Compound  Symmetry  System  Functional  Theoretical band gap [eV]
Pt2CuGa  I4/mmm  -  HISS+SOC  0.00
CaZnSn(10-10) slab  P63mc  d_slab = 8.0 Å  HSE06  0.00